Crystal; Space group; Functional; Formation energy [eV per atom]; experiment
Fe6CoGe; P4/mmm; DFT-r2SCAN; -0.07; -
Cu2In; No. 227; DFT-r2SCAN; -0.04; Cu2In (η, P63/mmc): formation enthalpy -0.0829 eV/atom
Sr2MgAu3Al4; No. 115; DFT-r2SCAN; -0.57; -
Ca3WO5Cl2; No. 62; DFT-r2SCAN; -2.95; -
K2RuBr6; No. 12; r2SCAN+rVV10; -1.13; -
CoMnTeO6; No. 102; r2SCAN+U; -1.46; -
C15 NbCo2; -; DFT-r2SCAN; -0.07; formation enthalpy -13.7 kcal/mol (298 K)
CaOBr2; No. 8; DFT-r2SCAN; -1.71; -
CsRb2EuF6; No. 12; DFT-r2SCAN; -3.33; -
NiRuSi; Pnma; DFT-r2SCAN; -0.53; -
Li2CaOsO6; No. 14; DFT-r2SCAN; -1.84; -
Rb2K3TlBr6; No. 12; r2SCAN+rVV10; -1.80; -
ScZrPt2; No. 38; DFT-r2SCAN; -1.24; -
Ca4In5Sn2; No. 10; DFT-r2SCAN; -0.47; -
Ba2Cu3O4I2; No. 139; DFT-r2SCAN; -1.51; -
Tl (elemental thallium); No. 229; DFT-r2SCAN; 0.01; -
CrSi4O10; No. 2; r2SCAN+U; -2.82; -
Cs2Pd3ScF12; R-3m; DFT-r2SCAN; -2.46; -
Ti3TaC2; No. 166; DFT-r2SCAN; -0.69; -
Y(ClO4)3; No. 176; DFT-r2SCAN; -0.57; -
FeNiPt2; No. 123; DFT-r2SCAN; -0.30; -
PbTiWO6; No. 163; DFT-r2SCAN; -2.47; -
C7H19IN2; No. 4; r2SCAN+rVV10; -0.23; -
MnS2O6F2 (manganese(II) fluorosulfate); No. 147; r2SCAN+U+rVV10; -1.81; -
Ti8WSn2; No. 71; DFT-r2SCAN; -0.17; -
La5ZnGa2; I4/mcm; DFT-r2SCAN; -0.42; -
CuAuZn3; No. 63; DFT-r2SCAN; -0.13; -
V2O2IBr; No. 25; r2SCAN+U+rVV10; -1.73; -
CaPbCdCl6; No. 163; r2SCAN+rVV10; -1.87; -
SbBrO2F6; P2/c; r2SCAN+rVV10; -1.58; -
Cs3Sc3ZrS8; No. 166; r2SCAN+rVV10; -2.01; -
Sc3Te; No. 62; DFT-r2SCAN; -0.65; -